Simulation summary

1. shorted FeCAP made of (001)-oriented Pca21 Hf₀.₅Zr₀.₅O₂ and (111)-oriented, titanium-terminated TiN electrodes, 8 cation planes thick, ordered alloy, rock-salt TiN strained to fit the film, single domain, polarization counted from cubic fluorite, with Ga in place of all the outermost cations and 1/2 O removed for each outermost cation at its top interface, polarized away from the top interface, at the interface that the polarization points toward: r²SCAN+rVV10 (remark: not checked against measurements; an interface reacted; the film became distorted at an interface; the film reconstructed here) N_contacts/A for O(film)–Ti(electrode) 22.7 per nm², shortest O(film)–Ti(electrode) distance 2.09 Å, average O(film)–Ti(electrode) contact distance 2.18 Å, N_contacts/A for Hf(film)–Ti(electrode) 11.4 per nm², shortest Hf(film)–Ti(electrode) distance 2.87 Å, average Hf(film)–Ti(electrode) contact distance 3.21 Å
2. a shorted capacitor of polar (Pca21) ZrO2 (001) between Ti-ended TiN(111) electrodes, 8 cation planes thick, rock-salt TiN strained to fit the film, abrupt single-domain model, polarization counted from cubic fluorite, with 1/2 O removed and 1/2 N added for each outermost cation at its top interface, polarized toward the top interface, at the interface that the polarization points toward: r²SCAN+rVV10 (remark: not checked against measurements; the film reconstructed here) N_contacts/A for O(film)–Ti(electrode) 11.3 per nm², shortest O(film)–Ti(electrode) distance 2.05 Å, average O(film)–Ti(electrode) contact distance 2.12 Å, N_contacts/A for N(film)–Ti(electrode) 11.3 per nm², shortest N(film)–Ti(electrode) distance 2.07 Å, average N(film)–Ti(electrode) contact distance 2.15 Å